{"formula": "O vacancy with added F near the Al2O3/GaN(0001) interface", "case": "amorphous Al2O3 on GaN(0001) (Ga face), interface no. 1, 4.8 Å from the interface into the Al2O3", "xc": "HSE06", "remark": "one site in one model; not checked against measurements", "energy required to remove the F atom to a free neutral atom at fixed defect charge +1 [eV]": 7.29, "binding energy relative to an isolated F atom with the Fermi level at the conduction band minimum of GaN (positive = bound) [eV]": 5.66}
{"formula": "an O vacancy with added F near the interface of amorphous Al2O3 on amorphous SiO2", "case": "1.7 Å into the amorphous SiO2 from interface 1", "xc": "HSE06", "remark": "one site in one model; includes a wider rearrangement of the stack; not checked against measurements", "binding energy E_b referenced to an isolated F atom, positive for a bound state, for the Fermi level at the conduction band minimum of amorphous Al2O3 [eV]": 5.18}
{"formula": "•N≡Ga3 dangling bond with an added F, near the interface of SiO2 on polar-face Al0.25Ga0.75N", "case": "1.1 Å from the SiO2/N-face Al0.25Ga0.75N(000-1) interface (interface 2), on the Al0.25Ga0.75N side", "xc": "HISS", "remark": "one site in one model; the defect moves or rebonds away from this site; the site was built around H, so may be tight; a lower structure may be missing; the passivant also bonds to other atoms; not checked against measurements", "energy required to remove the F atom to a free neutral atom at fixed defect charge +1 [eV]": -0.49, "binding energy (BE) relative to gas-phase atomic F (E_F − E_VBM = 0 in Al0.25Ga0.75N, positive means bound) [eV]": -0.49}
{"formula": "an O vacancy with added F near the interface of monoclinic HfO2(001) on amorphous SiO2", "case": "5.9 Å into the monoclinic HfO2 from interface 1", "xc": "HSE06", "remark": "one site in one model; not checked against measurements", "energy required to remove the F atom to a free neutral atom at fixed defect charge +1 [eV]": 6.98, "energy required to remove the F atom to a free neutral atom at fixed defect charge 0 [eV]": 5.58, "energy required to remove the F atom to a free neutral atom at fixed defect charge -1 [eV]": 5.45, "binding energy (positive if bound) relative to a free F atom (Fermi level at the VBM of monoclinic HfO2) [eV]": 3.41, "binding energy (positive if bound) relative to a free F atom (Fermi level at mid-gap of monoclinic HfO2) [eV]": 6.25, "binding energy (positive if bound) relative to a free F atom (Fermi level at the CBM of monoclinic HfO2) [eV]": 5.33}